Computed values

clean Co(0001) surface, C atom (bonded to N and 2 C) of intact adsorbed aniline, θ = 1.19 nm⁻² by r²SCAN on r²SCAN+rVV10 geometries -> initial-state Bader charge of C (no core hole) 0.25 e, Bader charge on core-ionised C, counting the hole's positive charge -0.85 e, ΔN_Bader of the adsorbate (core-hole state minus ground state, overestimates charge transfer) 0.87